Formula  Space group  Case  Method  Remark  Result
BaCu3O4  Cmmm, No. 65  +2.25% strain along the [001] axis, no transverse cell relaxation  r2SCAN meta-GGA  doubtful  magnetic moment per atom 0.00 μ_B/atom
Au2CuAlTe4  Aem2, No. 39  under 0.5 GPa  DFT-LDA  -  average DOS within approximately ±0.4 eV of the Fermi level 0.523 states/eV per atom
Ru5Rh3  Im-3m, No. 229  lattice fixed to that of Ru5Co3  AM05  -  average DOS within approximately ±0.2 eV of the Fermi level 1.779 states/eV per atom; maximum local spin moment 0.000 μB
CuAs2O4  P42/mbc, No. 135  (110) plane strained biaxially by +1.5%  PBE0  -  maximum local spin moment 0.747 μB
TaCo4Cu  F-43m, No. 216  -  BEEF-vdW  -  average DOS within approximately ±0.2 eV of the Fermi level 1.279 states/eV per atom; spin polarization ratio near the Fermi energy -53.71 %; maximum local spin moment 0.798 μB
NiBiO4  I41md, No. 109  -  r2SCAN meta-GGA  -  magnetic moment per atom 0.17 μ_B/atom
SO2  P42/mbc, No. 135  -  HSE06+D3(BJ)  -  calculated band gap Eg 5.81 eV
Sn2CdO3  P21/m, No. 11  -  vdW-DF-C09  doubtful: it includes the strain energy of another functional's geometry  ΔHf -1.24 eV/atom
V10Cr  C2/m, No. 12  -  r2SCAN meta-GGA  -  Debye temperature from elastic constants 299.3 K
Nb2MoO8  Cmm2  -  GW (G0W0@PBEsol)  -  calculated direct gap Eg,dir 3.137 eV
Hf3Ta2TiN6  P3m1, No. 156  -  MACE-MPA-0 (machine-learned potential)  -  B0 297 GPa
Al2GeSe  I-42d, No. 122  -2.4% biaxial strain in (001), no Poisson relaxation  SevenNet-0 (machine-learned potential)  -  strain energy 10.47 meV/atom; mean in-plane normal stress in the tension-positive convention -3.112 GPa